We ran DFT (PBEsol) on CaF2-type CoSi₂ ((001) in-plane biaxial strain of +2%) and found that its product of resistivity and electron mean free path in the ab plane is 9.067 10⁻¹⁶ Ω m², its ρλ along the c-axis is 10.03 10⁻¹⁶ Ω m², its E(ε) − E(0) is 7.347 meV/atom and its average in-plane stress (tensile positive) is 4.667 GPa.
We ran DFT (PBEsol) on PtRh3 (P4/mmm) and found that its product of resistivity and electron mean free path in the ab plane is 3.795 10⁻¹⁶ Ω m² and its ρλ along the c-axis is 5.087 10⁻¹⁶ Ω m².
We ran DFT (r2SCAN) on PdRh₃ (P4/mmm, #123) and found that its product of resistivity and electron mean free path in the ab plane is 4.120 10⁻¹⁶ Ω m² and its ρλ along the c-axis is 5.517 10⁻¹⁶ Ω m².
When ZrGe (P6₃/mmc, #194) is calculated with DFT (r2SCAN), the product of resistivity and electron mean free path in the ab plane is 29.98 10⁻¹⁶ Ω m², the ρλ along the c-axis is 22.11 10⁻¹⁶ Ω m² and the ΔE (vs. Fm-3m phase) is 177.4 meV/atom.